{"compound": "tetragonal MgZnSe2", "space_group": "P-4m2", "system": "W-on-Zn substitution (W_Zn), ordered compound, μ_i set to the pure elements", "method": "rev-vdW-DF2 with HSE06 band edges", "remark": "not checked against measurements", "formation energy with Fermi level in mid gap [eV]": 4.33, "most stable charge with Fermi level in mid gap [e]": 2}